DFT results

Task: estimate the r2SCAN result for vacancy-mediated Sn diffusion in WC (P-6m2) (occupying the W lattice site, associated with a missing W atom).
Answer: Bader charge on Sn at the saddle point 1.51 e, magnetic moment of Sn at the transition state 0 Bohr magnetons, V_rel (saddle point) 5.2 Å^3, d_min(Sn-C) at the TS 2.27 Å and d_min(Sn-W) at the TS 2.83 Å